## bare (0001)-oriented ruthenium surface, C atom (in C3H7Cl2Si; bonded to 3 H and C) of reacted Si(nPr)Cl3 (split into C3H7Cl2Si (on Ru) and Cl (on Ru)), adsorbed at an areal density of 0.99/nm²
r²SCAN ΔSCF on r²SCAN+rVV10 geometries results
remark: not checked against measurements; other products may be lower; the hole is probably overscreened in this small cell; a charge-transfer final state, so the main line may lie higher
core-level C 1s binding-energy shift (relative to C bonded to 3 H and C in gaseous Si(nPr)Cl3, after adding the adsorbate-free surface's work function): -0.92 eV
final-state (screening) part of the C 1s shift (relative to C bonded to 3 H and C in gaseous Si(nPr)Cl3, after adding the adsorbate-free surface's work function): -1.30 eV

## the product complex of the gas-phase protolysis Cu(dmap)2 + HCl → Cu(dmap)Cl + Hdmap, doublet; Hdmap: 1-dimethylamino-2-propanol, dmap: 1-dimethylamino-2-propoxide
ωB97X-D3(BJ) results
r_H–O (bond formed during the reaction): 0.97 Å
Mayer bond order of the H–O bond formed in the reaction: 0.92

## decomposition of surface-bound CH3N(CH2)NH2 to surface-bound CH3N(CH)NH2 and hydrogen adatom on Co(0001)
harmonic transition-state theory on r²SCAN+rVV10//rev-vdW-DF2 results
remark: the same calculation in rev-vdW-DF2 missed its lab check on barriers
200 °C forward rate constant, log10(k/s⁻¹): 8.3
300 °C forward rate constant, log10(k/s⁻¹): 9.2
400 °C forward rate constant, log10(k/s⁻¹): 9.8
lg(k_rev/s⁻¹) at 300 °C, site-normalised, unit coverages: 7.3

## gas-phase ion-pair formation e⁻ + GeF(dmamp) → GeF⁻ + dmamp⁺ (rearranged) + e⁻, dmamp: 1-dimethylamino-2-methyl-2-propoxo
PBE0-D3(BJ)//ωB97X-D3(BJ) results
remark: not checked against measurements
minimum energy thermochemically required for the reaction at 0 K: 8.32 eV

## the aqueous cleavage of the Si-H bond of Si(OSiH3)3-H (a cluster model of silicon's native oxide) by HF with acetic acid, 3 further explicit waters, etchant at 1 mol/L, its parts already together, associative path
ωB97M-V/C-PCM//B3LYP-D4 results
remark: this method missed its lab check
ΔG‡ at 25 °C (maximum rise in G from the reactants or any prior minimum): 94.1 kJ/mol
log10 of the Eyring rate constant per bond (s⁻¹) at 25 °C and 1 M preassociated etchant: -3.7

## neutral Rh atom interacting with a neutral Tl atom in vacuum, zero of energy at infinitely separated atoms, lowest electronic state obtained
scalar-relativistic ωB97M-V results
remark: not checked against measurements; lacks spin-orbit coupling, which matters here
interaction energy at a separation of 1.1 Å: 192.6 eV
interaction energy at a separation of 1.2 Å: 125.8 eV
interaction energy at a separation of 1.3 Å: 82.39 eV
interaction energy at a separation of 1.4 Å: 53.50 eV
interaction energy at a separation of 1.5 Å: 34.22 eV
interaction energy at a separation of 1.6 Å: 21.34 eV

## disilazane adsorbed on hydroxylated α-Al2O3(0001), with 15.3 bridging OH per nm², associative (non-dissociative) adsorption at 0.73 nm⁻²
r²SCAN+rVV10 results
remark: not checked against measurements
adsorption energy (negative if bound): -0.78 eV

## reaction CH3CHCH2* → CH3CHCH* + H* on Ru/Si-terminated CsCl-type RuSi(110)
rev-vdW-DF2 results
stretched C-H bond length in the TS geometry (bond breaking): 1.70 Å
imaginary frequency of the transition state (magnitude, rigid slab): 629 cm⁻¹
net adsorbate charge at the transition state from Bader analysis: -0.32 e
zero-point energy correction to the forward activation energy: -0.16 eV

## product complex (PC) for the silylation Nb(CH3O)5(g) + SiH4(g) → Nb(CH3O)4(SiH3)(g) + CH3OH(g), spin singlet
ωB97X-D3(BJ) results
r(Nb–O) of the scissile bond: 2.39 Å
Mayer bond order of the Nb–O bond broken in the reaction: 0.27
r(H–Si) of the scissile bond: 2.59 Å
Mayer bond order of the H–Si bond broken in the reaction: 0.03
r_Nb–Si (bond formed during the reaction): 2.68 Å
Mayer bond order of the Nb–Si bond formed in the reaction: 0.88

## 2H-MoTe2 [P63/mmc], Al on Mo's site
r²SCAN+rVV10 with HSE06 band edges results
remark: a charge may not be stable; such peaks were too low in GaN; this method missed its lab check on levels
photoluminescence peak energy for radiative recombination of a conduction-band electron with the defect in charge state 0: 0.52 eV

## EtOH adsorbed on bare bixbyite Y2O3(111), associative (non-dissociative) adsorption at 0.52 nm⁻²
RPBE-D3//r²SCAN+rVV10 results
remark: at best metastable, as a reacted form is lower in r2SCAN+rVV10
adsorption energy (negative if bound): -1.10 eV

## otherwise hydrogen-terminated Si(001) 2x1 surface, reaction Si2H6(g) → SiH3* + SiH3* (dissociative adsorption; SiH3 goes to the Si atom and SiH3 to the Ga atom) at the two atoms of one dimer (bare Si and bare Ga), 2.36 nm² slab cell
HSE06-D3(BJ)//r²SCAN+rVV10 results
remark: r2SCAN+rVV10 missed its lab check on barriers
forward reaction barrier from the adsorbed state: 0.52 eV
apparent barrier referenced to separated reactants: -0.09 eV
overall energy barrier (largest rise from any state to a later one): 0.52 eV

## C6H6 adlayer on the Al-terminated Al3Ti(110) surface, simulation cell of 1.4 nm² in the surface plane
r²SCAN+rVV10//rev-vdW-DF2 results
remark: not checked against measurements; the surface itself rearranges; at best metastable in rev-vdW-DF2; a forced packing, past saturation
adsorption energy per adsorbate averaged over the adlayer, 4.3 per square nanometre, negative if bound: 1.28 eV

## the reaction SiH3I* → SiH3* + I* on Ni/Si-terminated NiSi(111)
rev-vdW-DF2 results
remark: the saddle is mainly another motion than the bond's breaking
stretched Si-I bond length in the TS geometry (bond breaking): 2.50 Å
imaginary frequency of the transition state (magnitude, rigid slab): 68 cm⁻¹
net adsorbate charge at the transition state from Bader analysis: 0.01 e
zero-point energy correction to the forward activation energy: -0.02 eV

## initially bare Si(100), with buckled dimers (p(2×2)), after adsorbing 5.1 Cl per nm², removal of one surface atom as SiCl4(g), 1.18 nm² cell
RPBE//r²SCAN+rVV10 results
remark: not checked against measurements; an upper bound
lowest removal energy found among the sites, with any ligands supplied by the surface: 4.38 eV

## gas-phase negative ion formation via e⁻ + SnF(NH2)3 → Sn(NH2)3⁻ + F
ωB97M-V//ωB97X-D3(BJ) results
remark: not checked against measurements
minimum energy thermochemically required for the reaction at 0 K: 3.03 eV